First-principles data

hybrid DFT (HSE06) predicts that B on C's site next to B on Si's site in 4H-SiC (space group P63mc) (in its lowest form at each charge) (remark: not checked against measurements) has a (0/-1) charge transition level above the VBM at -1.5% hydrostatic volume change of 1.431 eV, a (0/-1) charge transition level above the VBM at +1.5% hydrostatic volume change of 1.483 eV, a (0/-1) charge transition level above the VBM at -2% biaxial strain in the (001) plane of 1.336 eV, a (0/-1) charge transition level above the VBM at +2% biaxial strain in the (001) plane of 1.445 eV, an ε(0/-1) − E_VBM for the lowest-energy orientation under [100] uniaxial stress at -1% strain of 1.379 eV and an ε(0/-1) − E_VBM for the lowest-energy orientation under [100] uniaxial stress at +1% strain of 1.428 eV.
hybrid DFT (HSE06) predicts that Al on Hf's site next to N on O's site in HfO2 (space group Pca21) (in its lowest form at each charge) (remark: the supercell may bias an open shell's anisotropy; not checked against measurements) has a (+1/-1) charge transition level above the VBM at -1.5% hydrostatic volume change of 2.391 eV, a (+1/-1) charge transition level above the VBM at +1.5% hydrostatic volume change of 2.440 eV, a (+1/-1) charge transition level above the VBM at -2% biaxial strain in the (001) plane of 2.348 eV, a (+1/-1) charge transition level above the VBM at +2% biaxial strain in the (001) plane of 2.455 eV, a (+1/-1) charge transition level above the VBM at -1% strain under uniaxial stress along [100] of 2.412 eV and a (+1/-1) charge transition level above the VBM at +1% strain under uniaxial stress along [100] of 2.414 eV.
hybrid DFT (HSE06) gives a N_Si-V_Si pair in Si (silicon) (lowest-energy configuration for each charge state) a (+1/0) charge transition level above the VBM at -1.5% hydrostatic volume change of 0.145 eV, a (+1/0) charge transition level above the VBM at +1.5% hydrostatic volume change of 0.246 eV, a defect level (+1/0) above Ev with +2% biaxial strain in the (001) plane, in the energetically preferred orientation of 0.044 eV and an ε(+1/0) − E_VBM for the lowest-energy orientation under [110] uniaxial stress at +1% strain of 0.167 eV.